| compound | symmetry | system | method | remark | result |
|---|---|---|---|---|---|
| Cd2ZnS3 | Cm | neutral Zn-site vacancy (site 2 of 2), 36-site supercell | PBEsol+D3(BJ) | doubtful: the moment doesn't fit the electron count, so bands are partly filled on this k-mesh | M_tot per cell 0.979 μB; max. atomic spin moment ms 0.119 μB |
| SrBi2O4 | R-3m | Ge on the Bi site, on 1 of 8 sublattice sites | rVV10 | doubtful: the moment doesn't fit the electron count, so bands are partly filled on this k-mesh | M_tot per cell 0.556 μB; max. atomic spin moment ms 0.050 μB |
| Cs2GeP2 | Ibam | Sb on the Ge site, on 1 of 6 sublattice sites | r²SCAN+rVV10 | - | M_tot per cell 1 μB; max. atomic spin moment ms 0.089 μB |
| H2CdO2 | Cm | Ag substituting for Cd, 1 in 6 | DFT-r2SCAN | - | M_tot per cell 1 μB; max. atomic spin moment ms 0.482 μB |
| ordered Mg1.5Zn0.5SnO4 | Imm2 | neutral Mg-site vacancy (6-fold site), 28-site supercell | PBEsol+SOC | - | M_tot per cell 2 μB; max. atomic spin moment ms 0.390 μB; maximum absolute m_orb over all atomic sites 0.003 μB |
| ordered NaBr0.25I0.75 | Pm-3m | neutral Br-site vacancy, 32-site supercell | DFT-PBEsol | - | M_tot per cell 0.926 μB; max. atomic spin moment ms 0.007 μB |
| SbTe | P-3m1 | Mn on the Sb site (site 1 of 3), on 1 of 18 sublattice sites | DFT (LDA) | doubtful: the moment doesn't fit the electron count, so bands are partly filled on this k-mesh | M_tot per cell 4.222 μB; max. atomic spin moment ms 4.437 μB |
| MnB2GeO6 | R-3 | neutral O-site vacancy, 40-site supercell | TASK | - | M_tot per cell 20 μB; max. atomic spin moment ms 4.676 μB |